{"compound": "BO₈PV₄", "space_group": "F4̄3m", "method": "r²SCAN+U", "net spin moment [μB per atom]": 0.00}
{"compound": "Pd₅SeTi", "space_group": "P4/mmm", "method": "DFT (r2SCAN)", "net spin moment [μB per atom]": 0.00}
{"compound": "CoFe₅P₃", "space_group": "Amm2", "method": "DFT (r2SCAN)", "net spin moment [μB per atom]": 0.94}
{"compound": "Bi₂Ni₂S₅", "space_group": "P4₂/m", "method": "r²SCAN+rVV10", "net spin moment [μB per atom]": 0.00}
{"compound": "CoHfLaSi", "space_group": "P4/nmm", "method": "DFT (r2SCAN)", "net spin moment [μB per atom]": 0.00}
{"compound": "GeIrO₃", "space_group": "P2₁/c", "method": "DFT (r2SCAN)", "net spin moment [μB per atom]": 0.00}
{"compound": "MoN", "space_group": "P-43m", "method": "DFT (r2SCAN)", "net spin moment [μB per atom]": 0.00}
{"compound": "N₂O₃Zr₈", "space_group": "C2/m", "method": "DFT (r2SCAN)", "net spin moment [μB per atom]": 0.00}
{"compound": "La₂O₇W", "space_group": "C2/c", "method": "r²SCAN+rVV10", "net spin moment [μB per atom]": 0.00}
{"compound": "NbO₄Sb", "space_group": "P2₁/c", "method": "hybrid DFT (HSE06)", "net spin moment [μB per atom]": 0.00}
{"compound": "CCu₂Se₃", "space_group": "P1", "method": "r²SCAN+rVV10", "net spin moment [μB per atom]": 0.00}
{"compound": "SrScRhS4", "space_group": "Pnma", "method": "DFT (r2SCAN)", "net spin moment [μB per atom]": 0.00}
{"compound": "CaHfSe₆Y₂", "space_group": "Imma", "method": "DFT (r2SCAN)", "net spin moment [μB per atom]": 0.00}
{"compound": "Fe₂O₅Sr", "space_group": "Cmmm", "method": "r²SCAN+U", "net spin moment [μB per atom]": 1.04}
{"compound": "Ru₃Sn", "space_group": "Pmmn", "method": "DFT (r2SCAN)", "net spin moment [μB per atom]": 0.00}
{"compound": "CoGa₂O₆Pt", "space_group": "Pbcn", "method": "r²SCAN+U", "remark": "the magnetic order is undecided", "net spin moment [μB per atom]": 0.00}
{"compound": "GeOsRe₃Tc₅", "space_group": "Pm", "method": "DFT (r2SCAN)", "net spin moment [μB per atom]": 0.00}
{"compound": "TiMo2Te4", "space_group": "P-1", "method": "r²SCAN+rVV10", "remark": "the magnetic order is undecided", "net spin moment [μB per atom]": 0.00}
{"compound": "Ag₃Cl₆Ru", "space_group": "R3̄m", "method": "r²SCAN+rVV10", "net spin moment [μB per atom]": 0.00}
{"compound": "B₉N₉Sb₆Si₂Te₆Y₂", "space_group": "P3", "method": "r²SCAN+D4", "net spin moment [μB per atom]": 0.00}
{"compound": "Ga₃Si₂Ti", "space_group": "Pmma", "method": "DFT (r2SCAN)", "net spin moment [μB per atom]": 0.00}
{"compound": "C₅W₆", "space_group": "P6₃/mcm", "method": "DFT (r2SCAN)", "net spin moment [μB per atom]": 0.00}
{"compound": "CO₄Ti", "space_group": "R3̄m", "method": "r²SCAN+rVV10", "net spin moment [μB per atom]": 0.00}
{"compound": "Ag₃NO₃Se", "space_group": "R3c", "method": "hybrid DFT (HSE06)", "net spin moment [μB per atom]": 0.00}